HSE06 hybrid DFT predicts that Ca2VF8 [C2/m] has a computed least direct gap of 3.69 eV.

r²SCAN+rVV10 predicts that As2Sn3Te6 [P-3] has a reflectance (450 nm) of 54 %, a reflectance (550 nm) of 51 %, a reflectance (633 nm) of 49 % and a reflectance (650 nm) of 49 %.